Calculated properties

Ba3As2O8 (space group R-3m), H_O (2-fold site), 1 in 16 by DFT-r2SCAN => net spin moment of the cell 1.002 μB
YNi4Sn6 (space group I-42m), (001)-oriented surface, 9.3 Å film by DFT-PBEsol => surface energy 0.74 J/m²
Co7Ge2Si2 (space group P-6m2), neutral Ge interstitial, 33-atom cell, from the pure elements by OFR2 (remark: doubtful: it includes the strain energy of another functional's geometry) => formation energy -0.72 eV
SrRuTeO6 (space group P312), F_O, 1 in 18 by AM05 => net spin moment of the cell 5 μB, largest spin moment on one atom 1.230 μB
CoCu5Al4 (space group C2/m), V_Cu^0 (next to 6 Al and 4 Cu), 30-atom cell, from the pure elements by BEEF-vdW (remark: doubtful: it includes the strain energy of another functional's geometry) => formation energy 0.95 eV
PtAuAg2 (space group C2/m), (010)-oriented surface, 4.2 Å film by DFT-PBEsol => surface energy 1.52 J/m²
A15 triniobium aluminide, Ir_Nb, 1 in 24 by DFT-r2SCAN => lattice constant a 5.164 Å, mean distance from the doped site to its 14 nearest neighbours 2.980 Å, change in volume per atom -1.151 %
Au2SiTe4 (space group I-42m), (101)-oriented surface, 5.2 Å film by HISS (remark: doubtful: it includes the strain energy of another functional's geometry) => surface energy 0.20 J/m²
ReSeTe, Te_Se^0 (site 2 of 2) in a sheet, 36-atom cell by DFT-PBEsol (remark: doubtful) => ionization potential 4.85 eV
MgSc3Ru2 (space group P4/mmm), (110)-oriented surface, 6.8 Å film by DFT (LDA) => density of states within about 0.2 eV of the Fermi level 0.949 states/eV per atom
Be2BO3F (space group R-3c), Sn_B, 1 in 6 by DFT-PBEsol (remark: doubtful: two programs disagree under PBEsol) => largest spin moment on one atom 0.133 μB
Co2Pt3Cu (space group P4/mmm), (110)-oriented surface, 7.6 Å film by DFT-PBEsol => mean distance to the nearest neighbour 2.543 Å, distance between the film's outermost nuclei 5.707 Å, shortest distance between two atoms 2.509 Å
NbMo (space group Pm-3m) by PET-OMAD-S (machine-learned potential) => shear modulus (Hill average) 56.79 GPa, Young's modulus (Hill average) 155.7 GPa, elastic constant C11 320.2 GPa, elastic constant C12 141.9 GPa, elastic constant C44 41.66 GPa, Poisson's ratio (Hill average) 0.371
Mn2PtCu (space group F222) by DFT-HSE06 (remark: not the ground state) => density of states within about 0.4 eV of the Fermi level 0.271 states/eV per atom, spin polarisation near the Fermi level -17.43 %, largest spin moment on one atom 4.397 μB
Ti6Al2C, (111) slab, about 14 Å thick (on the ordered crystal's own axes) by DFT-r2SCAN (remark: doubtful) => work function 4.17 eV
BaCa3Pd (space group I4mm) by rVV10 => calculated band gap 0.00 eV
Ti6SiC2F6 (space group P-31m) by HSE06+D3(BJ) => calculated band gap 0.30 eV
B4Te3SeS4 (space group P1) by rVV10 (remark: doubtful: the cell and its end members may not have kept one structure) => energy of mixing from BSeS and BTeS in the P-1 structure 1.605 meV/atom
TiCoSi (space group P2_1/m) by DFT (LDA) (remark: doubtful: it includes the strain energy of another functional's geometry) => formation energy -0.89 eV per atom
TaIr (space group Pmma), (100)-oriented surface, 6.9 Å film by r2SCAN+SOC => surface energy 2.62 J/m²
KTaO3 (potassium metatantalate) (space group C2/c), (010)-oriented surface, 10.6 Å film by DFT-HSE06 => ionization potential 6.94 eV
Cs2UO4 (caesium uranate) (space group Cmmm), V_U^0, 28-atom cell by r2SCAN+SOC (remark: doubtful: the moment doesn't fit the electron count, so bands are partly filled on this k-mesh) => calculated widest gap near the Fermi level 1.138 eV, calculated gap between filled and empty levels 0.000 eV
Ta2Nb2TiC5 (space group R3m), Ta_Nb^0 (site 1 of 2), 40-atom cell by DFT-PBEsol => density of states within about 0.4 eV of the Fermi level 0.322 states/eV per atom
V3Mo, (100) film, about 9 Å thick ({100} on the underlying cubic axes), with Nb for the outermost V by HISS => density of states within about 0.2 eV of the Fermi level 0.720 states/eV per atom